Formula, Case, Method, Remark, "Loss of infrared intensity per cell, expressed as that of a single line of equal height [km/mol]"
α-cristobalite SiO2(101) slab bearing 4.9 single silanols (≡Si-OH) per square nanometer of surface, "loss peak (mostly the O-H stretch of OH bonded to Hf; the higher in wavenumber of 2 such) in the infrared difference spectrum (after less before, reacting groups only, field normal to the surface, 20 cm-1 line width) of the step Hf-O-H* + SiH(NMe2)3 → Hf-O-SiH(NMe2)2* + HNMe2 (earlier: HfCl4 binds at O-H and loses Cl as HCl, then H2O replaces the grafted group's Cl with OH, releasing HCl (three times)), computational cell 1.6 nm² in area", r2SCAN+rVV10, not checked against measurements; the product may have lower forms, 100
a-InGaZnO4 (6.9 OH/nm²), "loss peak (mostly the O-H stretch of weakly hydrogen-bonded OH bonded to Ga and In) in the infrared difference spectrum (after less before, reacting groups only, field normal to the surface, 20 cm-1 line width) of the step O-Si(SiCl3)Cl2* + H2O → O-Si(SiCl3)Cl(OH)* + HCl (earlier: Si2Cl6 binds at O-H and loses Cl as HCl; SiCl3 = trichlorosilyl), computational cell 1.2 nm² in area", r2SCAN+rVV10, "not checked against measurements; one small patch, and a learned potential made the glass; the product may have lower forms", 30